{"compound": "amorphous In-Ga-Zn oxide (In:Ga:Zn = 3:1:1)", "system": "In atom (bonded to 4 O; to 5 O without the defect; 2.49 Å from the defect) at interstitial H (charge +1; as a hydroxyl; nearest metals In at 2.5 Å, Ga at 2.6 Å, Zn at 2.6 Å, In at 2.6 Å and In at 2.7 Å)", "method": "r²SCAN", "remark": "not checked against measurements; a learned potential made the glass; without the cell's charged background, about 0.2 eV higher per unit of positive charge; with the core hole its sign may differ", "In 1s binding energy shift in the initial-state approximation, relative to the In mean in the pristine film [eV]": 0.35, "initial-state indium 1s core-electron binding energy minus that of the same atom without the defect [eV]": 0.11}
{"compound": "amorphous mixed oxide of indium, gallium and zinc in the atomic proportions 5:1:3", "system": "In atom (bonded to 5 O; 3.93 Å from the defect) at an O vacancy holding one H (charge -1; as H on metal; the missing O was bonded to 3 In and 1 Zn; nearest metals In at 2.0 Å, In at 2.0 Å, Zn at 2.3 Å, In at 2.5 Å and In at 3.7 Å)", "method": "r²SCAN", "remark": "not checked against measurements; a learned potential made the glass; it may ionize in a larger cell; metals trap two of the electrons, and in HSE06 such forms are almost never as stable as charge +1; without the cell's charged background, about 0.2 eV higher per unit of positive charge; with the core hole its sign may differ", "In 1s binding energy shift in the initial-state approximation, relative to the In mean in the pristine film [eV]": 0.52, "initial-state indium 1s core-electron binding energy minus that of the same atom without the defect [eV]": -0.03}
{"compound": "amorphous mixed oxide of indium, gallium and zinc in the atomic proportions 2:3:1", "system": "In atom (bonded to 5 O; to 6 O without the defect; 2.81 Å from the defect) at an O vacancy holding one H (charge -1; as H on metal; the missing O was bonded to 1 In, 2 Ga and 1 Zn; nearest metals Ga at 1.6 Å, Ga at 1.8 Å, Zn at 2.5 Å, In at 2.8 Å and Ga at 3.3 Å)", "method": "r²SCAN", "remark": "not checked against measurements; a learned potential made the glass; metals trap two of the electrons, and in HSE06 such forms are almost never as stable as charge +1; without the cell's charged background, about 0.2 eV higher per unit of positive charge; with the core hole its sign may differ", "In 1s binding energy shift in the initial-state approximation, relative to the In mean in the pristine film [eV]": -0.31, "initial-state indium 1s core-electron binding energy minus that of the same atom without the defect [eV]": -0.23}
{"compound": "a-In-Zn-O (cation ratio In:Zn = 5:1)", "system": "In atom (bonded to 4 O and 1 H; to 5 O without the defect; 2.00 Å from the defect) at an O vacancy holding one H (charge +1; as H on metal; the missing O was bonded to 2 In and 1 Zn; nearest metals Zn at 1.9 Å, In at 2.2 Å, In at 2.5 Å, Zn at 3.2 Å and In at 3.2 Å)", "method": "r²SCAN", "remark": "not checked against measurements; a learned potential made the glass; without the cell's charged background, about 0.2 eV higher per unit of positive charge; with the core hole its sign may differ", "In 1s binding energy shift in the initial-state approximation, relative to the In mean in the pristine film [eV]": 0.37, "initial-state indium 1s core-electron binding energy minus that of the same atom without the defect [eV]": 0.49}
{"compound": "a-In2O3", "system": "In atom (bonded to 6 O; 3.53 Å from the defect) at an O vacancy (charge +2; the missing O was bonded to 3 In; nearest metals In at 2.2 Å, In at 2.4 Å, In at 2.6 Å, In at 3.0 Å and In at 3.4 Å)", "method": "r²SCAN", "remark": "not checked against measurements; a learned potential made the glass; without the cell's charged background, about 0.2 eV higher per unit of positive charge; with the core hole its sign may differ", "In 1s binding energy shift in the initial-state approximation, relative to the In mean in the pristine film [eV]": -0.36, "initial-state indium 1s core-electron binding energy minus that of the same atom without the defect [eV]": 0.00}
{"compound": "a-In-Ga-O (cation ratio In:Ga = 2:1)", "system": "In atom (bonded to 6 O; to 5 O without the defect; 3.56 Å from the defect) at an O vacancy (charge +2; the missing O was bonded to 4 In; nearest metals In at 2.1 Å, In at 2.2 Å, In at 2.4 Å, In at 2.7 Å and In at 3.2 Å)", "method": "r²SCAN", "remark": "not checked against measurements; a learned potential made the glass; without the cell's charged background, about 0.2 eV higher per unit of positive charge; with the core hole its sign may differ", "In 1s binding energy shift in the initial-state approximation, relative to the In mean in the pristine film [eV]": -0.39, "initial-state indium 1s core-electron binding energy minus that of the same atom without the defect [eV]": -0.49}
{"compound": "a-In-Ga-O (cation ratio In:Ga = 1:5)", "system": "In atom (bonded to 5 O; 2.59 Å from the defect) at an O vacancy holding one H (charge +1; as H on metal; the missing O was bonded to 1 In and 2 Ga; nearest metals Ga at 1.7 Å, Ga at 1.8 Å, In at 2.6 Å, Ga at 3.3 Å and In at 3.7 Å)", "method": "r²SCAN", "remark": "not checked against measurements; a learned potential made the glass; without the cell's charged background, about 0.2 eV higher per unit of positive charge; with the core hole its sign may differ", "In 1s binding energy shift in the initial-state approximation, relative to the In mean in the pristine film [eV]": 0.59, "initial-state indium 1s core-electron binding energy minus that of the same atom without the defect [eV]": 0.36}
{"compound": "amorphous mixed oxide of indium, gallium and zinc in the atomic proportions 3:2:1", "system": "In atom (bonded to 5 O; 3.88 Å from the defect) at interstitial H (charge -1; as H on metal; nearest metals Zn at 1.8 Å, In at 1.9 Å, Ga at 2.6 Å, Ga at 3.0 Å and In at 3.0 Å)", "method": "r²SCAN", "remark": "not checked against measurements; a learned potential made the glass; usually not the lowest form at this charge; without the cell's charged background, about 0.2 eV higher per unit of positive charge; with the core hole its sign may differ", "In 1s binding energy shift in the initial-state approximation, relative to the In mean in the pristine film [eV]": -0.14, "initial-state indium 1s core-electron binding energy minus that of the same atom without the defect [eV]": -0.09}
{"compound": "a-In-Zn-O (cation ratio In:Zn = 2:1)", "system": "In atom (bonded to 6 O; 2.64 Å from the defect) at interstitial H (charge +1; as a hydroxyl; nearest metals Zn at 2.4 Å, In at 2.6 Å, Zn at 2.8 Å, In at 2.9 Å and In at 2.9 Å)", "method": "r²SCAN", "remark": "not checked against measurements; a learned potential made the glass; without the cell's charged background, about 0.2 eV higher per unit of positive charge; with the core hole its sign may differ", "In 1s binding energy shift in the initial-state approximation, relative to the In mean in the pristine film [eV]": 0.01, "initial-state indium 1s core-electron binding energy minus that of the same atom without the defect [eV]": 0.17}
{"compound": "amorphous mixed oxide of indium, gallium and zinc in the atomic proportions 2:1:2", "system": "In atom (bonded to 5 O; 3.87 Å from the defect) at interstitial H (charge +1; as a hydroxyl; nearest metals Ga at 2.4 Å, Zn at 2.4 Å, Ga at 2.9 Å, Zn at 3.0 Å and In at 3.3 Å)", "method": "r²SCAN", "remark": "not checked against measurements; a learned potential made the glass; without the cell's charged background, about 0.2 eV higher per unit of positive charge; with the core hole its sign may differ", "In 1s binding energy shift in the initial-state approximation, relative to the In mean in the pristine film [eV]": 0.48, "initial-state indium 1s core-electron binding energy minus that of the same atom without the defect [eV]": 0.02}
{"compound": "a-InGaZnO4", "system": "In atom (bonded to 5 O; 3.69 Å from the defect) at an O vacancy with one H 4.0 Å away (charge -1; as H on metal; the missing O was bonded to 1 In, 1 Ga and 1 Zn; the metals nearest to the vacant site are Ga at 1.4 Å, In at 1.7 Å, Zn at 2.2 Å, Zn at 3.3 Å and In at 3.5 Å)", "method": "r²SCAN", "remark": "not checked against measurements; a learned potential made the glass; metals trap two of the electrons, and in HSE06 such forms are almost never as stable as charge +1; without the cell's charged background, about 0.2 eV higher per unit of positive charge; with the core hole its sign may differ", "In 1s binding energy shift in the initial-state approximation, relative to the In mean in the pristine film [eV]": -0.21, "initial-state indium 1s core-electron binding energy minus that of the same atom without the defect [eV]": -0.11}
{"compound": "amorphous mixed oxide of indium, gallium and zinc in the atomic proportions 10:1:1", "system": "In atom (bonded to 6 O; 3.78 Å from the defect) at an O vacancy holding one H (charge -1; as H on metal; the missing O was bonded to 4 In; nearest metals In at 2.0 Å, In at 2.4 Å, Zn at 2.6 Å, In at 2.8 Å and In at 2.8 Å)", "method": "r²SCAN", "remark": "not checked against measurements; a learned potential made the glass; it may ionize in a larger cell; metals trap two of the electrons, and in HSE06 such forms are almost never as stable as charge +1; includes a lasting rearrangement of the glass; without the cell's charged background, about 0.2 eV higher per unit of positive charge; with the core hole its sign may differ", "In 1s binding energy shift in the initial-state approximation, relative to the In mean in the pristine film [eV]": 0.23, "initial-state indium 1s core-electron binding energy minus that of the same atom without the defect [eV]": 0.35}
{"compound": "amorphous mixed oxide of indium, gallium and zinc in the atomic proportions 2:1:3", "system": "In atom (bonded to 5 O; 2.96 Å from the defect) at an O vacancy holding one H (charge +1; as H on metal; the missing O was bonded to 1 In, 1 Ga and 1 Zn; nearest metals Zn at 1.9 Å, In at 2.2 Å, In at 3.0 Å, Zn at 3.1 Å and Zn at 3.1 Å)", "method": "r²SCAN", "remark": "not checked against measurements; a learned potential made the glass; includes a lasting rearrangement of the glass; without the cell's charged background, about 0.2 eV higher per unit of positive charge; with the core hole its sign may differ", "In 1s binding energy shift in the initial-state approximation, relative to the In mean in the pristine film [eV]": 0.09, "initial-state indium 1s core-electron binding energy minus that of the same atom without the defect [eV]": 0.06}
{"compound": "amorphous In-Zn oxide (In:Zn = 1:1)", "system": "In atom (neighbours O at 2.12, 2.25, 2.26, 2.30 and 2.33 Å; H at 1.79 Å; nearest metal In at 3.15 Å; 1.79 Å from the defect) at interstitial H (charge -1; as H on metal; nearest metals In at 1.8 Å, Zn at 2.6 Å, In at 3.1 Å, Zn at 3.1 Å and Zn at 3.1 Å)", "method": "r²SCAN", "remark": "not checked against measurements; a learned potential made the glass; usually not the lowest form at this charge; without the cell's charged background, about 0.2 eV higher per unit of positive charge; with the core hole its sign may differ", "In 1s binding energy shift in the initial-state approximation, relative to the In mean in the pristine film [eV]": -0.29, "initial-state indium 1s core-electron binding energy minus that of the same atom without the defect [eV]": -0.53}
{"compound": "a-In-Zn-O (cation ratio In:Zn = 1:2)", "system": "In atom (bonded to 5 O; 3.18 Å from the defect) at an O vacancy holding two H (charge +2; as one H on metal and a hydroxyl; the missing O was bonded to 2 In and 1 Zn; nearest metals Zn at 1.9 Å, In at 2.0 Å, In at 2.0 Å, In at 3.2 Å and Zn at 3.9 Å)", "method": "r²SCAN", "remark": "not checked against measurements; a learned potential made the glass; without the cell's charged background, about 0.2 eV higher per unit of positive charge; with the core hole its sign may differ", "In 1s binding energy shift in the initial-state approximation, relative to the In mean in the pristine film [eV]": -0.14, "initial-state indium 1s core-electron binding energy minus that of the same atom without the defect [eV]": -0.16}
{"compound": "a-In-Ga-O (cation ratio In:Ga = 1:1)", "system": "In atom (bonded to 6 O; 3.84 Å from the defect) at an O vacancy holding one H (charge -1; as H on metal; the missing O was bonded to 2 In and 1 Ga; nearest metals Ga at 1.9 Å, In at 2.3 Å, In at 2.5 Å, In at 3.6 Å and Ga at 3.7 Å)", "method": "r²SCAN", "remark": "not checked against measurements; a learned potential made the glass; it may ionize in a larger cell; metals trap two of the electrons, and in HSE06 such forms are almost never as stable as charge +1; without the cell's charged background, about 0.2 eV higher per unit of positive charge; with the core hole its sign may differ", "In 1s binding energy shift in the initial-state approximation, relative to the In mean in the pristine film [eV]": -0.03, "initial-state indium 1s core-electron binding energy minus that of the same atom without the defect [eV]": -0.16}
{"compound": "amorphous mixed oxide of indium, gallium and zinc in the atomic proportions 5:1:6", "system": "In atom (bonded to 5 O; 3.96 Å from the defect) at interstitial H (charge +1; as a hydroxyl; nearest metals Zn at 2.4 Å, Zn at 2.4 Å, In at 2.6 Å, Ga at 2.7 Å and In at 2.9 Å)", "method": "r²SCAN", "remark": "not checked against measurements; a learned potential made the glass; without the cell's charged background, about 0.2 eV higher per unit of positive charge; with the core hole its sign may differ", "In 1s binding energy shift in the initial-state approximation, relative to the In mean in the pristine film [eV]": -0.02, "initial-state indium 1s core-electron binding energy minus that of the same atom without the defect [eV]": 0.01}
{"compound": "a-In-Ga-O (cation ratio In:Ga = 3:1)", "system": "In atom (bonded to 5 O and 1 H; to 5 O without the defect; 1.81 Å from the defect) at an O vacancy holding two H (charge 0; as two H on metals; the missing O was bonded to 3 In and 1 Ga; nearest metals Ga at 2.1 Å, In at 2.2 Å, In at 2.2 Å, In at 2.3 Å and In at 3.6 Å)", "method": "r²SCAN", "remark": "not checked against measurements; a learned potential made the glass; with the core hole its sign may differ", "In 1s binding energy shift in the initial-state approximation, relative to the In mean in the pristine film [eV]": 0.16, "initial-state indium 1s core-electron binding energy minus that of the same atom without the defect [eV]": -0.07}
{"compound": "amorphous mixed oxide of indium, gallium and zinc in the atomic proportions 1:4:1", "system": "In atom (bonded to 6 O; 3.89 Å from the defect) at interstitial H (charge -1; as H on metal; nearest metals In at 1.7 Å, Ga at 2.6 Å, In at 2.7 Å, Ga at 2.8 Å and Zn at 2.8 Å)", "method": "r²SCAN", "remark": "not checked against measurements; a learned potential made the glass; usually not the lowest form at this charge; without the cell's charged background, about 0.2 eV higher per unit of positive charge; with the core hole its sign may differ", "In 1s binding energy shift in the initial-state approximation, relative to the In mean in the pristine film [eV]": -0.29, "initial-state indium 1s core-electron binding energy minus that of the same atom without the defect [eV]": -0.28}